Simulation summary

IrAgCu2 in P2/m, No. 10 / r2SCAN / mass per unit volume 12.91 g cm⁻³ / average nearest-neighbor distance 2.644 Å / unit-cell parameter a 4.600 Å / lattice constant b 2.644 Å / lattice parameter c 4.864 Å / β (conventional cell) 111.7 °
SrMgIn2 in Fm-3m / LDA / mean atomic volume 26 Å³ per atom
ordered Cd0.5Hg0.5BeTe2 in P3m1, No. 156 / PBEsol / lowest optical-branch frequency at the BZ center (negative for an imaginary mode) 18.85 cm^-1
arsenic selenide (As2Se3) in P-3m1, No. 164, +1.6% (0001) biaxial strain / HSE06+D3 / lowest optical-branch frequency at the BZ center (negative for an imaginary mode) -50.06 cm^-1
RbKZn2P2 in P-3m1 / r2SCAN+rVV10 (remark: doubtful) / conduction-band effective mass 0.45 m_e
Pd2CuAl4 in P4/mmm, No. 123 / PET-MAD-S 1.6 (machine-learned potential) / mean atomic volume 15 Å³ per atom
ordered Ba0.25Sr0.75GaIn in Pm, No. 6 / r2SCAN (remark: without LO-TO splitting) / highest-frequency Γ mode without LO–TO splitting 170 cm^-1
barium carbonate (BaCO3) in Ama2, No. 40 / HSE06 / calculated direct band gap 6.104 eV